orthorhombic TiNbGe4 in #22 / TPSS / density of states N(E) averaged over approximately EF ± 0.4 eV 0.364 states/eV per atom
NbMoSe4, Ga substituting for Nb (Ga_Nb) in a sheet, 16.7% Ga doping / GFN1-xTB (tight binding) / density of states N(E) averaged over approximately EF ± 0.4 eV 0.548 states/eV per atom